{"compound": "alpha-quartz SiO2", "system": "Be_Si defect, net spin 0 μB at charge 0 and 1 μB at charge -1", "method": "HSE06", "remark": "the spin is unsure; a lower electronic state was found; one vibration describes it poorly; from an extrapolated curve; such barriers missed their lab check, and real ones can be far lower", "classical barrier for electron capture at charge state 0 (configuration-coordinate diagram) [eV]": 0.03}
{"compound": "InGaZnO4 quenched into the amorphous state at 3 K ps⁻¹", "system": "O atom (bonded to 1 In, 1 Ga and 2 Zn; to 1 In, 1 Ga and 1 Zn without the defect; 3.16 Å from the defect) at interstitial H (charge -1; as a hydroxyl; nearest metals Ga at 2.4 Å, Ga at 2.4 Å, Zn at 2.5 Å, In at 3.1 Å and In at 3.2 Å)", "method": "LAK on r²SCAN geometries", "remark": "such values missed their lab check; a learned potential made the glass; metals trap two of the electrons, and in HSE06 such forms are almost never as stable as charge +1; includes a lasting rearrangement of the glass", "¹⁷O QCC (C_Q) [MHz]": -2.31}
{"compound": "bare buckled-dimer Ge(100), p(2×2) cell, following HF adsorption to 0.8 × 10¹⁴ molecules cm⁻²", "system": "1.28 nm² cell", "method": "r²SCAN+rVV10", "number of back bonds broken in the simulation cell": 0.0}
{"compound": "gaseous HfCl2(NMe2)2", "system": "name: dichlorobis(dimethylamido)hafnium", "method": "ωB97X-D3(BJ)", "r(Hf-Cl) (center to ligand) [angstrom]": 2.379, "r(Hf-N) (center to ligand) [angstrom]": 1.997, "θ(Cl–Hf–Cl) [deg]": 113, "smallest angle subtended at hafnium by its chlorine and nitrogen neighbours [deg]": 108, "largest ∠Cl–Hf–N [deg]": 110, "θ(N–Hf–N) [deg]": 106}
{"compound": "gaseous MoCpH2", "system": "name: (cyclopentadienyl)dihydridomolybdenum", "method": "binary-encounter-Bethe (BEB) theory on Hartree-Fock orbitals with an ωB97M-V threshold", "remark": "not checked against measurements; Hartree-Fock's electronic state may differ from DFT's", "total electron ionization (EI) cross-section maximum [Å²]": 16.2, "E(σ_max) for electron-impact ionization [eV]": 72}
{"compound": "HCOOH* → HCOO* + H* on Mo(110) precovered with 2.7 CH2CHCH2/nm²", "system": "1.12 nm² cell", "method": "harmonic transition-state theory on rev-vdW-DF2", "remark": "this method missed its lab check on clean surfaces' barriers; the barrier may be too high, as the path starts above the reactants' lowest state", "log10(kf/s⁻¹) at 200 °C": 9.5, "log10(kf/s⁻¹) at 300 °C": 10.3, "log10(kf/s⁻¹) at 400 °C": 10.9, "log10 of the reverse rate constant in s⁻¹ at 300 °C, per site at unit coverages": -3.3}
{"compound": "H at the Σ9 (111)/(-1-15)[1-10] asymmetric tilt grain boundary in fcc Cu", "system": "one solute atom per 1.00 nm²", "method": "RPBE", "remark": "only its sign in r2SCAN was checked against measurements", "Δ(2γ_int) per solute atom in the Rice-Wang model, solute at its most stable site on either fracture surface (negative = embrittling) [eV]": -0.56}
{"compound": "polar orthorhombic (Pca21) HfO2 with Fe on 12.5% of the cation sites and compensating vacancies on 3.12% of the O sites", "system": "stress-free, one quasi-random Hf28Fe4O62 cell", "method": "r²SCAN+rVV10", "mass density [g/cc]": 9.787, "effective polar-mode frequency [cm⁻¹]": 291}